Compound, Symmetry, System, Method, Result
Cd5S3Se2, "R3m, no. 160", -, mBJ, hole mass (harmonic mean over directions) 0.505 m_e
InGaPAs, "P-4m2, no. 115", "+1.5% (001) biaxial strain, out-of-plane dimension fixed", LAK, "hole mass (harmonic mean over directions) 0.143 m_e; energy relative to the unstrained cell 5.594 meV/atom; mean in-plane stress, positive in tension 2.283 GPa"